When TaCl5 adsorbed on Ru(0001)-(2×2)-O with 0.25 ML O in hcp hollows (0.99 intact molecules per nm²) is calculated with vdW-DF2, the shortest bond from adsorbate Ta to surface O is 2.03 Å.